DFT-PBEsol gives the point defect Sn_Bi (site 3 of 3) in BiTeO4 (space group #5) (site fraction 1/4) a total magnetic moment per cell of 1 μB and a highest spin magnetic moment among all atomic sites of 0.162 μB.
DFT-r2SCAN gives CsRbAgSb (space group P21/m) a calculated widest gap in the density of states around E_F of 1.402 eV and a calculated energy separation between the highest filled and lowest empty states of 1.402 eV.